Calculated properties

| formula | symmetry | functional | atomic volume [Å³ per atom] |
|---|---|---|---|
| Zr4CN3 | Pm | HISS+SOC | 14 |